Simulation summary

zinc-blende GaAs (F-43m), K on Ga's site, charge -2, K relaxed off the site; r²SCAN (remark: rough, as an atom is too loosely held to be harmonic); stretching force constant between K and As (the nearest As among the neighbors of K and of its starting site): 4.2 eV/Å²; stretching force constant between K and As (the 2nd to 4th nearest As among the neighbors of K and of its starting site): 3.5 eV/Å²